HfSc<sub>2</sub>O<sub>5</sub> [Cmc2<sub>1</sub>, #36]; DFT (PBE) (remark: doubtful); m<sub>h</sub>* (harmonic average over directions) 1.232 m₀
Ni<sub>4</sub>PtFe<sub>5</sub> [P4/mmm, #123], under +5.4% shear between [100] and [001]; r2SCAN meta-GGA; magnetization M 1.75 μ_B/atom
NbV<sub>2</sub>TiO<sub>8</sub> [C2/m, #12], biaxial ε<sub>∥</sub> = +1.6%, (010) plane; MACE-MPA-0 (machine-learned potential); volume per atom 11.3 Å3/atom
Ga<sub>4</sub>InP<sub>3</sub>As<sub>2</sub> [R3m, #160]; DFT-LDA; theoretical energy band gap 0.76 eV
Na<sub>6</sub>S<sub>5</sub>O [P31m, #157], biaxial ε<sub>∥</sub> = -0.5%, (0001) plane; DFT (PBEsol); E<sub>strain</sub> 0.271 meV/atom; average of the two in-plane principal stresses (tension taken as positive) -0.338 GPa
ZnSiS<sub>3</sub> [Cc, #9], +3% axial strain in the [001] direction; DFT (PBEsol) (remark: doubtful); m<sub>h</sub>* (harmonic average over directions) 1.516 m₀
Sc<sub>2</sub>NAs [P3m1, #156]; DFT (PBEsol); theoretical energy band gap 0.98 eV
Hg<sub>3</sub>Se<sub>2</sub>Te [P-3m1, #164]; MS2 (remark: doubtful: it includes the strain energy of another functional's geometry); E<sub>form</sub> -0.06 eV atom⁻¹